Simulation summary

According to HISS, the (001) surface plane of Ag8 Y3 (No. 12) (d_slab = 10.9 Å) (remark: doubtful: it includes the strain energy of another functional's geometry) has a surface energy of 1.18 J/m2.